With PBEsol on HSE06 bands + SOC, we obtain for rhombohedral cadmium germanium nitride [R-3m, rhombohedral] a directionally averaged electron mobility at 300 K of 979.5 cm²/(V s), a basal-plane component of the electron mobility tensor at 300 K of 961.3 cm²/(V s), a c-axis component of the electron mobility tensor at 300 K of 1016 cm²/(V s), a one-third of the trace of the hole mobility tensor at 300 K of 72.75 cm²/(V s), a μ_h (⊥ c, 300 K) of 58.69 cm²/(V s) and a μ_h along c at 300 K of 100.9 cm²/(V s). With PBEsol, we obtain for tetragonal Al2 As1 In1 Sb2 [I-4m2, tetragonal] a shear sound speed (polycrystalline) of 2.414 km/s and a θ_D^el of 261.9 K. With PBE, we obtain for cubic Ca4 O1 S3 [Pm-3m, cubic] (remark: doubtful: it includes the strain energy of another functional's geometry) an excess enthalpy over a mechanical mixture of Fm-3m CaO and Fm-3m CaS of 170.5 meV/atom. With HSE06@PBE, we obtain for magnesium aluminate spinel [Fd-3m, cubic] a calculated E_g (direct) of 7.058 eV.